[MACE-MPA-0 (machine-learned potential)] SnLa2O5 (Pbam, #55): Hill shear modulus = 59.36 GPa, E_VRH = 156.4 GPa, isotropic Poisson ratio (VRH) = 0.317, aggregate compressional wave velocity VP = 5.574 km/s, transverse elastic wave velocity in the polycrystal = 2.883 km/s, θD from elastic constants = 400.1 K